First-principles data

ZnTiN2 (space group P3m1) was studied in B1WC, where its volume equals 10.4 Å³ per atom.